Compound; Space group; Case; Method; Result
Nb4NiInC2; P-6m2; neutral In-on-Nb antisite (site 2 of 2), 32-atom supercell; DFT-r2SCAN; density of states within about 0.4 eV of the Fermi level 0.489 states/eV per atom
Sc5Se4S; I4/m; neutral Sc-on-Se antisite, 30-atom cell; DFT-r2SCAN; density of states within about 0.4 eV of the Fermi level 0.617 states/eV per atom
ordered Zr0.5Ti0.5Mn2; P-3m1; -; DFT-r2SCAN; density of states within about 0.4 eV of the Fermi level 1.248 states/eV per atom
TaNb2Se3; R32; -; DFT-PBEsol; "density of states within about 0.4 eV of the Fermi level 0.679 states/eV per atom; shear modulus (Hill average) 84.12 GPa; Young's modulus (Hill average) 216.8 GPa; highest zone-centre vibration of the computed cell 269.6 cm⁻¹; Poisson's ratio (Hill average) 0.289; longitudinal speed of sound in a polycrystal 5.405 km/s"
La8IrPt5; I-4; Hf substituting for La (next to 3 Pt), 12.5% Hf; DFT-r2SCAN; density of states within about 0.4 eV of the Fermi level 0.755 states/eV per atom
Co10InRh3Ni2; Pm; -; DFT-PBEsol; "density of states within about 0.4 eV of the Fermi level 1.212 states/eV per atom; spin polarisation near the Fermi level -44.43 %; largest spin moment on one atom 1.827 μB; energy of mixing from Co5In2Ni and Co5Rh2Ni in the R3m structure -47.96 meV/atom"
scheelite ErCrO4; -; -; DFT-r2SCAN; "density of states within about 0.4 eV of the Fermi level 0.253 states/eV per atom; spin polarisation near the Fermi level 98.83 %; largest spin moment on one atom 2.941 μB"
RbF2; I4/mmm; Sr substituting for Rb, 1 in 8; DFT-r2SCAN; density of states within about 0.4 eV of the Fermi level 0.876 states/eV per atom